Q: What does PBE+D3(BJ) give for ZrSiTe (space group P4/nmm)?
A: The unit cell dimension a is 3.712 Å and the lattice parameter c is 8.998 Å.
In the lab, it shows a = 3.69, c = 9.496 Å (tetragonal, single crystal).

Task: estimate the DFT (PBEsol) result for covellite CuS (space group P63/mmc).
Answer: unit cell dimension a 3.744 Å and lattice parameter c 16.19 Å
As measured, CuS (P63/mmc) has a = 3.802, c = 16.43 Å (covellite).

Task: estimate the r2SCAN meta-GGA result for Sn_{Al} in ScAlO3 (space group R3c) (1/8 substitution).
Answer: unit cell dimension a 5.155 Å, lattice parameter c 13.24 Å, average nearest-neighbor distance at the 6-coordinate dopant site 2.150 Å and ΔV/V (per-atom volumes) 3.966 %

Task: estimate the PBE+D3(BJ) result for NbWS2Te2 (space group P3m1).
Answer: unit cell dimension a 3.392 Å and lattice parameter c 12.88 Å

Q: What does rVV10 give for Cl substituting for Se (next to 3 Ge) in SnGeSe2 (space group Pmn21) (1 in 16)?
A: The unit cell dimension a is 4.076 Å, the b-axis length is 11.53 Å, the lattice parameter c is 4.562 Å, the average nearest-neighbor distance at the 3-coordinate dopant site is 2.894 Å and the ΔV/V (per-atom volumes) is -0.599 %.

Task: estimate the DFT (PBEsol) result for Au substituting for Cu (9-fold site) in Cu2Sb (space group P4/nmm) (1 in 16).
Answer: unit cell dimension a 3.988 Å, lattice parameter c 6.067 Å, average nearest-neighbor distance at the 9-coordinate dopant site 2.762 Å and ΔV/V (per-atom volumes) 2.252 %

Task: estimate the r2SCAN meta-GGA result for Si_{Ga} (site 2 of 2) in Ga2Al3As5 (space group Cm) (1/6 substitution).
Answer: unit cell dimension a 6.967 Å, b-axis length 4.017 Å, lattice parameter c 16.46 Å, average nearest-neighbor distance at the 4-coordinate dopant site 2.396 Å and ΔV/V (per-atom volumes) -0.050 %

Task: estimate the PBE+D3(BJ) result for Si_{Ga} in InGaSe2 (space group R3m) (1/7 substitution).
Answer: unit cell dimension a 3.900 Å, lattice parameter c 24.26 Å, average nearest-neighbor distance at the 4-coordinate dopant site 2.436 Å and ΔV/V (per-atom volumes) -0.293 %

Task: estimate the DFT (PBE) result for CoCu (space group C2/m).
Answer: unit cell dimension a 9.103 Å, b-axis length 2.523 Å, lattice parameter c 4.430 Å, density 8.828 g/cm3, nearest-neighbor distance averaged over all atoms 2.450 Å and conventional unit-cell parameter β 115.1 deg

Q: What does DFT (PBE) give for Fe_{Ni} in PtNiSi2 (space group Pmn21) (x_Fe = 25%)?
A: The unit cell dimension a is 3.477 Å, the b-axis length is 5.367 Å, the lattice parameter c is 5.913 Å, the average nearest-neighbor distance at the 10-coordinate dopant site is 2.567 Å and the ΔV/V (per-atom volumes) is -0.662 %.

Q: What does DFT (PBEsol) give for CoCuAl (space group F-43m)?
A: The unit cell dimension a is 5.469 Å.

Q: What does rev-vdW-DF2 give for Si_{P} in BP (space group P63/mmc) (1/18 substitution)?
A: The unit cell dimension a is 3.221 Å, the lattice parameter c is 7.042 Å, the average nearest-neighbor distance at the 3-coordinate dopant site is 1.922 Å and the ΔV/V (per-atom volumes) is -0.021 %.

Task: estimate the DFT (PBE) result for PdNi3Si4 (space group P21/m).
Answer: unit cell dimension a 7.805 Å, b-axis length 3.400 Å, lattice parameter c 7.846 Å, density 6.322 g/cm3, nearest-neighbor distance averaged over all atoms 2.314 Å and conventional unit-cell parameter β 95.09 deg

Q: What does DFT (PBE) give for O_{N} (site 1 of 4) in Sc2InGaN4 (space group Pmm2) (1/16 substitution)?
A: The unit cell dimension a is 3.265 Å, the b-axis length is 4.533 Å, the lattice parameter c is 6.467 Å, the average nearest-neighbor distance at the 6-coordinate dopant site is 2.429 Å and the ΔV/V (per-atom volumes) is 3.657 %.

Q: What does DFT-LDA give for CoPd2NiGe4 (space group Pm)?
A: The unit cell dimension a is 5.503 Å, the b-axis length is 3.397 Å, the lattice parameter c is 5.998 Å and the conventional unit-cell parameter β is 90.15 deg.

Q: What does DFT (PBEsol) give for Mg4InSb (space group R-3m)?
A: The unit cell dimension a is 4.752 Å and the lattice parameter c is 23.82 Å.

Q: What does DFT (PBE) give for rock-salt PbTe?
A: The unit cell dimension a is 6.569 Å.
Experiment gives it a = 6.454 Å (300 K).

Q: What does rev-vdW-DF2 give for Sb_{Se} (site 2 of 5) in Se5S (space group P1) (x_Sb = 4%) (remark: doubtful)?
A: The unit cell dimension a is 4.103 Å.

Q: What does DFT (PBEsol) give for Si3Ge2Sn (space group P3m1)?
A: The unit cell dimension a is 4.037 Å and the lattice parameter c is 9.873 Å.

Q: What does r2SCAN meta-GGA give for Se_{Cl} in matlockite PbFCl (1/8 substitution)?
A: The unit cell dimension a is 4.121 Å, the lattice parameter c is 7.282 Å, the average nearest-neighbor distance at the 13-coordinate dopant site is 3.332 Å and the ΔV/V (per-atom volumes) is 1.182 %.

Q: What does r2SCAN meta-GGA give for Cl_{S} in zinc-blende ZnS (1/16 substitution)?
A: The unit cell dimension a is 5.434 Å, the average nearest-neighbor distance at the 4-coordinate dopant site is 2.570 Å and the ΔV/V (per-atom volumes) is 2.643 %.

Q: What does DFT (PBEsol) give for a (10-10) film of AuCdSn2 (about 12 Å thick (on the ordered crystal's own axes))?
A: The unit cell dimension a is 4.497 Å, the b-axis length is 5.596 Å, the nearest-neighbor distance averaged over all atoms is 2.786 Å and the thickness between the outermost atoms is 9.953 Å.

Q: What does DFT (PBE) give for rutile WO2 (space group P42/mnm)?
A: The unit cell dimension a is 5.007 Å, the lattice parameter c is 2.708 Å, the density is 10.56 g/cm3, the nearest-neighbor distance averaged over all atoms is 1.985 Å and the shortest interatomic contact is 1.985 Å.
In experiments on WO2 (P21/c), the density is 11.05 g/cm³.

Q: What does DFT (PBE) give for a film with its surfaces parallel to the (10-10) planes of Ti2O (roughly 10 angstroms thick)?
A: The unit cell dimension a is 2.980 Å, the b-axis length is 4.808 Å, the nearest-neighbor distance averaged over all atoms is 2.081 Å and the thickness between the outermost atoms is 9.022 Å.

Q: What does DFT (PBE) give for O_{C} in Ta3AlC2 MAX phase (1/16 substitution)?
A: The unit cell dimension a is 3.104 Å, the lattice parameter c is 19.25 Å, the average nearest-neighbor distance at the 6-coordinate dopant site is 2.287 Å and the ΔV/V (per-atom volumes) is 0.130 %.

Q: What does DFT (PBEsol) give for cotunnite SrF2?
A: The unit cell dimension a is 6.257 Å, the b-axis length is 3.769 Å, the lattice parameter c is 7.390 Å, the density is 4.787 g/cm3, the nearest-neighbor distance averaged over all atoms is 2.451 Å and the shortest interatomic contact is 2.422 Å.
In the lab, SrF2 (Fm-3m) shows a density of 4.24 g/cm³ (293 K).

Q: What does DFT (PBEsol) give for Cl substituting for O in RuO2 (space group P42/mnm) (12.5% Cl)?
A: The unit cell dimension a is 4.616 Å, the lattice parameter c is 3.127 Å, the average nearest-neighbor distance at the 3-coordinate dopant site is 2.245 Å and the ΔV/V (per-atom volumes) is 7.732 %.

Task: estimate the DFT (PBE) result for TiVSi4 (space group P21/m).
Answer: unit cell dimension a 6.844 Å, b-axis length 3.566 Å and lattice parameter c 6.973 Å

Task: estimate the DFT (PBE) result for Hg_{Ag} in rock-salt AgCl (space group Fm-3m) (x_Hg = 6.25%).
Answer: unit cell dimension a 5.636 Å, average nearest-neighbor distance at the 6-coordinate dopant site 2.993 Å and ΔV/V (per-atom volumes) 1.633 %

Q: What does DFT (PBEsol) give for Si3GeSn2 (space group I-4m2)?
A: The unit cell dimension a is 4.134 Å, the lattice parameter c is 17.56 Å, the density is 4.362 g/cm3, the nearest-neighbor distance averaged over all atoms is 2.514 Å and the shortest distance between non-H atoms is 2.458 Å.

Task: estimate the PBE+D3(BJ) result for As_{S} (next to 3 Ta) in TaWS4 (space group P-6m2) (1/16 substitution).
Answer: unit cell dimension a 3.219 Å, lattice parameter c 12.14 Å, average nearest-neighbor distance at the 3-coordinate dopant site 2.638 Å and ΔV/V (per-atom volumes) 0.404 %

Q: What does DFT (PBE) give for HgZn4Te5 (space group R3m)?
A: The unit cell dimension a is 4.435 Å and the lattice parameter c is 54.44 Å.